DFT results

| compound | symmetry | case | functional | E<sub>strain</sub> [meV/atom] | mean in-plane normal stress in the tension-positive convention [GPa] |
|---|---|---|---|---|---|
| Pb4SSe2Te | P4/mmm | -1% biaxial strain in the (001) plane | GFN1-xTB (tight binding) | 4.974 | -3.042 |